Task: estimate the DFT-PBE result for a (111) slab of L12 Ni₃Fe (8.2 Å slab) (remark: doubtful).
Answer: spin polarisation near the Fermi level -64.97 %